Simulation summary

With HSE06+D3, we obtain for a 2D slab of ordered HfS1.5Se0.5 in P-3m1 (2L) an electron affinity of 5.06 eV.

Calculations on Br_Te (site 2 of 2) in Pt3SSe3Te2 in Cm (1 out of 12) with r2SCAN+D3(BJ) yield a cell length a of 12.25 Å, a unit-cell parameter b of 3.803 Å, a lattice parameter c of 8.458 Å, a ⟨d⟩ from the doped site to its 3 NNs of 2.653 Å and a relative variation of the volume per atom of -0.068 %.